Calculated properties

Calculations on Cu2InGaS4 (I-4) (-0.75% [110] uniaxial strain) with PET-OMAD-S (machine-learned potential) (remark: without LO-TO splitting) yield a highest Γ-point phonon frequency of 336 1/cm. Calculations on Y2ZrScP2 (Immm) with GGA-PBEsol (remark: without LO-TO splitting) yield a highest Γ-point phonon frequency of 277 1/cm. Calculations on B19 TiPt (Pmma) (under uniaxial strain of +4.5% in the [001] direction, other dimensions fixed) with HSE (remark: without LO-TO splitting) yield a highest Γ-point phonon frequency of 248 1/cm. With r²SCAN, we obtain for Na2AgCl3 (Immm) (biaxially strained by -2% in the (001) plane) (remark: without LO-TO splitting) a highest Γ-point phonon frequency of 226 1/cm. Calculations on AgAlF6 (R-3) with r²SCAN (remark: doubtful: the cells may be in different spin or electronic states, so their differences needn't come from the stated change; without LO-TO splitting) yield a highest Γ-point phonon frequency of 572 1/cm. Calculations on L12 TiAl3 (Pm-3m) (+1% biaxial strain in the (001) plane) with EAM (force field) (remark: without LO-TO splitting) yield a highest Γ-point phonon frequency of 387 1/cm. With SevenNet-l3i5 (machine-learned potential), we obtain for TaNb2MoCo2 (Fmm2) (remark: without LO-TO splitting) a highest Γ-point phonon frequency of 270 1/cm. With GGA-PBEsol, we obtain for La2ZnCu (Amm2) (remark: without LO-TO splitting) a highest Γ-point phonon frequency of 170 1/cm. Calculations on TiCu2Ir (Fm-3m) with GGA-PBEsol (remark: without LO-TO splitting) yield a highest Γ-point phonon frequency of 231 1/cm. Calculations on 4H-Ag (P63/mmc) (-1.2% uniaxial strain along [11-20]) with HSE (remark: without LO-TO splitting) yield a highest Γ-point phonon frequency of 151 1/cm. With GGA-PBEsol, we obtain for Cr4Ru (I4/m) (remark: without LO-TO splitting) a highest Γ-point phonon frequency of 308 1/cm. Calculations on cubic Cs2NaAlF6 (biaxially strained by +2% in the (001) plane) with HSE (remark: without LO-TO splitting) yield a highest Γ-point phonon frequency of 522 1/cm. With PET-MAD-S 1.6 (machine-learned potential), we obtain for CaMgZn2Al (I-4m2) (remark: without LO-TO splitting) a highest Γ-point phonon frequency of 279 1/cm. Calculations on Sr2HfO4 (Pbam) (biaxially strained by -1.5% in the (001) plane) with r²SCAN (remark: without LO-TO splitting) yield a highest Γ-point phonon frequency of 658 1/cm. Calculations on Ga2Al2P3Sb (R3m) ([0001]–[1-100] shear strain: +4.5%) with GGA-PBEsol (remark: without LO-TO splitting) yield a highest Γ-point phonon frequency of 433 1/cm. Calculations on Cd3Hg2S3Se2 (R3m) with Stillinger-Weber (force field) (remark: without LO-TO splitting) yield a highest Γ-point phonon frequency of 368 1/cm. Calculations on InTiZnGa (Pmmm) with HSE (remark: without LO-TO splitting) yield a highest Γ-point phonon frequency of 252 1/cm. With HSE, we obtain for CuAuSn8 (C222) (remark: without LO-TO splitting) a highest Γ-point phonon frequency of 151 1/cm. With HSE, we obtain for In4P3Sb (R3m) (remark: without LO-TO splitting) a highest Γ-point phonon frequency of 329 1/cm. Calculations on Cu2InGaSe2Te2 (C2) with PET-OMAD-S (machine-learned potential) (remark: without LO-TO splitting) yield a highest Γ-point phonon frequency of 210 1/cm. With r2SCAN+rVV10, we obtain for ZrHfS3Te (P3m1) (biaxially strained by -0.5% in the (0001) plane) (remark: without LO-TO splitting) a highest Γ-point phonon frequency of 327 1/cm. With GGA-PBEsol, we obtain for BaYNO (P4/mmm) (remark: without LO-TO splitting) a highest Γ-point phonon frequency of 383 1/cm. With GGA-PBEsol, we obtain for Sr2Se3 (I41md) (under an applied pressure of 3 GPa) (remark: without LO-TO splitting) a highest Γ-point phonon frequency of 230 1/cm. Calculations on VPdGeSi (Pmn21) (at the lattice parameters of HfPdGeSi) with PET-OMat-S (machine-learned potential) (remark: without LO-TO splitting) yield a highest Γ-point phonon frequency of 286 1/cm.